HSE06 hybrid DFT predicts that ZnCdGe₂P₂As₂ (C2) (+3% shear strain between [010] and [100]) has an average nearest-neighbor distance ⟨d_NN⟩ of 2.397 angstrom, a shortest Zn–neighbor distance in the first coordination shell of 2.412 angstrom and a longest Zn bond length in the first coordination shell of 2.483 angstrom. r2SCAN meta-GGA gives TiVN₂ (R3̄m) (-2.25% biaxial strain in the (0001) plane, other dimensions held) an average nearest-neighbor distance ⟨d_NN⟩ of 2.045 angstrom, a shortest N–neighbor distance in the first coordination shell of 2.027 angstrom and a longest N bond length in the first coordination shell of 2.084 angstrom. HSE06 hybrid DFT predicts that MgHgZnTe₃ (Imm2) (+1.8% shear strain between [010] and [001]) has an average nearest-neighbor distance ⟨d_NN⟩ of 2.738 angstrom, a shortest Mg–neighbor distance in the first coordination shell of 2.772 angstrom and a longest Mg bond length in the first coordination shell of 2.793 angstrom. DFT (PBEsol) gives Y₃Ni₂MnAl₃ (P6̄2m) (-2.25% biaxial strain in the (0001) plane, other dimensions held) an average nearest-neighbor distance ⟨d_NN⟩ of 2.656 angstrom, a shortest Mn–neighbor distance in the first coordination shell of 2.555 angstrom and a longest Mn bond length in the first coordination shell of 2.833 angstrom. r2SCAN meta-GGA predicts that WRu₃CoSi₅ (P4mm) (+2.4% biaxial strain in the (001) plane, other dimensions held) has an average nearest-neighbor distance ⟨d_NN⟩ of 2.542 angstrom, a shortest Ru–neighbor distance in the first coordination shell of 2.547 angstrom and a longest Ru bond length in the first coordination shell of 3.062 angstrom. r2SCAN meta-GGA gives HfPd₂In (P4/mmm) (+1.5% uniaxial strain along [100], other dimensions held) an average nearest-neighbor distance ⟨d_NN⟩ of 2.844 angstrom, a shortest In–neighbor distance in the first coordination shell of 2.963 angstrom and a longest In bond length in the first coordination shell of 3.417 angstrom. r2SCAN meta-GGA predicts that CdPbTeO6 (P312) (on the lattice of MnPbTeO6) has an average nearest-neighbor distance ⟨d_NN⟩ of 2.018 angstrom and an average nearest-neighbor distance at the 6-coordinate Cd site of 2.199 angstrom. r2SCAN meta-GGA gives VRu₃ (P6₃/mmc) (+1.8% shear strain between [0001] and [11-20]) an average nearest-neighbor distance ⟨d_NN⟩ of 2.591 angstrom, a shortest Ru–neighbor distance in the first coordination shell of 2.584 angstrom and a longest Ru bond length in the first coordination shell of 2.756 angstrom. r2SCAN meta-GGA predicts that Mg₃TiRh₄ (P4/mmm) (+3.6% uniaxial strain along [001], other dimensions held) has an average nearest-neighbor distance ⟨d_NN⟩ of 2.680 angstrom, a shortest Mg–neighbor distance in the first coordination shell of 2.661 angstrom and a longest Mg bond length in the first coordination shell of 2.738 angstrom. DFT (PBEsol) predicts that Zr3HfO8 (Pmm2) (+1.5% shear strain between [100] and [010]) has an average nearest-neighbor distance ⟨d_NN⟩ of 2.070 angstrom, a shortest Hf–neighbor distance in the first coordination shell of 2.062 angstrom and a longest Hf bond length in the first coordination shell of 2.062 angstrom. r2SCAN meta-GGA gives Sr₂VGeO₆ (Fm3̄m) (+1.5% shear strain between [001] and [110]) an average nearest-neighbor distance ⟨d_NN⟩ of 2.061 angstrom, a shortest O–neighbor distance in the first coordination shell of 1.896 angstrom and a longest O bond length in the first coordination shell of 1.938 angstrom. DFT (PBEsol) predicts that Hg4ZnSeTe4 (Cm) (on the lattice of Cd4ZnSeTe4) has an average nearest-neighbor distance ⟨d_NN⟩ of 2.667 angstrom and an average nearest-neighbor distance at the 4-coordinate Hg site of 2.776 angstrom.